DFT results

| compound | space group | system | functional | remark | result |
|---|---|---|---|---|---|
| InNbF6 | Fm-3m | - | PET-MAD-S 1.6 (machine-learned potential) | - | c11 25.46 GPa; c12 16.45 GPa; c44 -5.93 GPa |
| Fr2MoOI5 | I4mm, #107 | uniaxially strained by -4.5% along [110] | DFT-HSE06 | not the ground state | maximum local spin moment 0.472 μ_B; E(ε) − E(0) 2.152 meV atom⁻¹; uniaxial stress σ (positive in tension) -0.319 GPa |
| NbWMo2 | P4/mmm, #123 | - | DFT-HSE06 | - | bulk modulus K 273 GPa |
| double perovskite Ba2LuBiO6 | - | - | DFT-PBEsol | - | lowest zone-centre optic mode frequency (negative when imaginary) -109.2 cm⁻¹; mean high-frequency relative permittivity 5.145; orientationally averaged refractive index in the long-wavelength limit 2.268; optical birefringence (extraordinary minus ordinary) 0.000 |
| Ru3As2P10 | P1, #1 | - | r²SCAN+D3(BJ)-ATM | - | E_f -0.49 eV per atom |
| C15 NbCr2 | Fd-3m | +0.5% biaxial strain in the (001) plane | DFT (LDA) | - | density of states within about 0.2 eV of the Fermi energy 1.205 states/eV per atom |
| CsRbLi2Sn2S4 | Cm, #8 | - | DFT-PBEsol | - | ρ_calc 3.652 g/cc; average nearest-neighbor distance 2.632 Å; a-axis length 15.20 Å; b lattice parameter 3.982 Å; c-axis lattice parameter 9.559 Å; conventional unit cell angle β 109.9 deg |
| orthorhombic copper germanate | Pmma, #51 | - | PBEsol+SOC | not the ground state | total magnetic moment per atom 0.19 Bohr magnetons per atom |
| YScCSe | P-6m2, #187 | - | MS1 | - | E_f -1.25 eV per atom |
| In6AlN7 | I-4m2, #119 | - | DFT-HSE06 | - | calculated direct gap E_g,dir 0.859 eV |
| AgCd2AlTe4 | I-42m, #121 | -1.5% (001) biaxial strain | r²SCAN+D3(BJ)-ATM | - | E(ε) − E(0) 1.997 meV atom⁻¹; avg. in-plane stress (+ = tension) -0.666 GPa |
| Pd4InGaAl4 | C2/m, #12 | uniaxially strained by -2% along [001] | CHGNet 0.3.0 (machine-learned potential) | doubtful: it relaxed to a cell whose proportions differ from the given one's by over 8% | lowest zone-centre optic mode frequency (negative when imaginary) 10.84 cm⁻¹ |